compound	system	method	remark	result
Si0.5Ge0.5(100)-(2×1) with its dimer atoms each bearing one H	etch step (*Ge)(*GeH)(*Si)SiH + F2(g) → (*Ge)(*Si)SiHF + *GeHF (F2 breaking the Si-Ge dimer bond), initial bond lengths at one Si site: Si–H 1.49 Å, Si–Si 2.36 Å, Si–Ge 2.40 and 2.45 Å, cell area 1.22 nm²	r2SCAN+rVV10	one random arrangement of the alloy	product-state length of the new Si-F bond 1.60 Å; product-state length of the new Ge-F bond 1.77 Å
gas-phase reaction PbH3 → PbH2 + H	-	PBE0-D3(BJ)	-	Pb-H internuclear distance to the outgoing ligand in the undissociated reactant 1.775 Å; total Wiberg-Mayer bond index to the leaving ligand 0.95; relaxed force constant (1/compliance constant) of the scissile bond 178 N/m; q_Bader(LG), reactant (LG = leaving group) -0.25 e; non-ZPE-corrected dissociation energy to fragments in their unrelaxed geometries 173 kJ mol⁻¹